Simulation summary

## orthorhombic InGa2PAs2 [Imm2], (100) face, 8.1 Å thick
r2SCAN results
calculated band gap: 1.46 eV

## orthorhombic ZrTiSi2 [Pmn21]
PET-MAD-S 1.6 (machine-learned potential) results
lowest optical phonon at the zone centre (negative if imaginary): 154.2 cm⁻¹